Cu₂In₂SSe₂Te (C2) / PBE / enthalpy of mixing ΔH_mix from the C2 end members Cu₂In₂SSe₃ and Cu₂In₂STe₃: 4.364 meV atom⁻¹